DFT results

Within PET-MAD-S 1.6 (machine-learned potential), Zr2CaSrO6 (Pmn21) is found to have a mixing energy relative to SrZrO3 and CaZrO3 in the Pnma structure of 8.492 meV/atom.
Zr4Ca3SrO12 (Pm) was studied in PET-MAD-S 1.6 (machine-learned potential), where its mixing energy relative to SrZrO3 and CaZrO3 in the Pnma structure equals 6.857 meV/atom.